ordered Cs<sub>0.5</sub>Rb<sub>0.5</sub>CaSb (No. 99) / WC / electron effective mass 0.22 m_e
ordered Cs<sub>0.5</sub>Na<sub>0.5</sub>SnCl<sub>3</sub> (No. 146) / PBEsol / static dielectric constant 21.0
Nb<sub>2</sub>TiCN<sub>2</sub> (No. 107) / PET-OMAD-S (machine-learned potential) / bulk modulus 274 GPa
TlAgSe<sub>2</sub> (No. 166) / PBEsol / density of states within about 0.2 eV of the Fermi level 0.639 states/eV per atom / mean Fermi velocity 5.582 10⁵ m/s / shear modulus (Hill average) 21.74 GPa / Young's modulus (Hill average) 58.83 GPa / elastic constant C11 94.20 GPa / elastic constant C12 53.31 GPa
GaCuSiSe<sub>4</sub> (No. 82) / DD-r²SCANH / calculated band gap 2.78 eV
HgCsBrCl<sub>2</sub> (No. 11) / PBEsol / shear modulus (Hill average) 2.72 GPa / Young's modulus (Hill average) 7.40 GPa / highest zone-centre vibration of the computed cell 262.9 cm⁻¹ / Poisson's ratio (Hill average) 0.358 / longitudinal speed of sound in a polycrystal 1.758 km/s / transverse speed of sound in a polycrystal 0.826 km/s
Al<sub>3</sub>NAs<sub>2</sub> (No. 119) / AK13 / calculated smallest direct gap 1.016 eV
BiSnSe<sub>3</sub> (No. 148) / HSE06+D3(BJ) / calculated band gap 0.33 eV
AgSrAsO<sub>4</sub> (No. 63) / r²SCAN+D4 / static dielectric constant 10.2
Zn2SeTe (Pmmn) / PET-OMAD-S (machine-learned potential) / formation energy -0.28 eV/atom
Ga2AlAs3 (I-4m2), on the lattice of Ga2AlP3 / HSE06 / calculated band gap 1.88 eV
Ga2O3 (Pnma), on the lattice of Sc2O3 / LDA (remark: doubtful: the cells may differ in a second way, such as a distortion that only some of them made, so their differences needn't come from the stated change) / calculated band gap 0.97 eV [lab value: unstrained Ga2O3 (β): band gap = 4.6 eV (bulk sample, REELS)]